DFT results

When an O atom (bonded to 2 Ga and 1 Zn; to 1 In, 2 Ga and 1 Zn without the defect; 2.97 Å from the defect) at interstitial H (charge +1; as a hydroxyl; nearest metals Zn at 2.3 Å, In at 2.6 Å, Ga at 2.6 Å, Zn at 2.7 Å and In at 3.0 Å) in a-InGaZnO4 obtained at a quenching rate of 270 K ps⁻¹ is calculated with r2SCAN (remark: not checked against measurements; a learned potential made the glass; without the cell's charged background, about 0.2 eV higher per unit of positive charge; with the core hole its sign may differ), the O 1s XPS binding energy shift (initial-state approximation) referenced to the mean of all O sites in the defect-free film is 0.38 eV and the O 1s BE shift (initial state only, same atom, defective minus pristine) is 0.05 eV.